Calculated properties

At the MACE-MPA-0 (machine-learned potential) level, TiMo2Al (Fm-3m) (remark: without LO-TO splitting) shows a top zone-centre optical mode of 276 1/cm.

At the mBJ level, BaHfO9Si3 (#188) (-0.8% equibiaxial strain in (0001)) shows an electron effective mass of 2.67 m₀.

According to PBE+D3(BJ), CdI2-type hafnium(IV) selenide (-1.5% equibiaxial strain in (0001)) has an E(ε) − E(0) of 5.124 meV per atom and an avg. in-plane stress (+ = tension) of -2.268 GPa.

According to PET-OMAD-S (machine-learned potential), As6In7Sb (#119) has a volume of 29.1 Å³ per atom.

At the PBE+D3 level, the Cu-In compound CuIn (#221) shows a formation energy of 0.17 eV atom⁻¹.

According to PET-OMat-S (machine-learned potential), Na4SrSe2I2 (P4/mmm) has a lowest zone-center optical phonon frequency (negative if imaginary) of -25.74 1/cm.

According to PW91, Al6Cd4O12S (#217) (remark: doubtful: it includes the strain energy of another functional's geometry) has a formation energy of -2.35 eV atom⁻¹.

At the SevenNet-l3i5 (machine-learned potential) level, monoclinic sodium nickel dioxide (-2.4% equibiaxial strain in (001)) shows an E(ε) − E(0) of 7.564 meV per atom and an avg. in-plane stress (+ = tension) of -5.080 GPa.

According to PBEsol+D3, Al3As3In2P2 (#160) has a volume of 23.9 Å³ per atom.

According to DFT (PBEsol), FSbSe2 (#131) has an electronic density of states near the Fermi level (within about 0.2 eV) of 0.774 states/eV per atom.

At the DFT (PBEsol) level, zinc-blende ZnS (shear strain of +4.5% between the [110] and [001] directions) shows a lowest zone-center optical phonon frequency (negative if imaginary) of 274.8 1/cm.

According to DFT (r2SCAN), Cs2HfZrBr6 (P-3m1) (remark: doubtful: it includes the strain energy of another functional's geometry) has a formation energy of -1.67 eV atom⁻¹.

At the DFT-LDA level, BO4Sb (#141) shows a volume of 9.2 Å³ per atom.

According to HSE03, CuH2NaS2 (#49) (-1% equibiaxial strain in (010)) has a calculated band gap Eg of 2.76 eV.

According to DFT (PBEsol), scandium aluminum phosphide (Sc2AlP3) (#187) has a volume of 17.8 Å³ per atom.

According to DFT (PBE), tantalum tungsten germanide (TaWGe) (#156) has an electronic density of states near the Fermi level (within about 0.2 eV) of 0.576 states/eV per atom, an average Fermi velocity of 4.497 10⁵ m/s, an orientationally averaged unscreened plasma frequency of 4.390 eV, a free-carrier plasma energy in the ab plane of 4.391 eV, a Drude plasma energy ħω_p along the c axis of 4.388 eV and an orientation-averaged ρλ product of 13.67 10⁻¹⁶ Ω m².